According to r²SCAN, an In atom (with a share of the trapped electrons; neighbours O at 2.11, 2.25, 2.34 and 2.50 Å; nearest metal In at 3.25 Å; 2.19 Å from the defect) at an O vacancy (charge 0; the missing O was bonded to 1 In, 1 Ga and 1 Zn; nearest metals Zn at 2.2 Å, In at 2.2 Å, Ga at 2.6 Å, Zn at 3.2 Å and Zn at 3.3 Å) in a-InGaZnO4 at a low density of 5.53 g/cm³ (remark: such values missed their lab check, which had only other elements; a learned potential made the glass; it may ionize in a larger cell) has an indium-115 quadrupolar coupling C_Q of -267 MHz and an EFG tensor asymmetry of 0.37.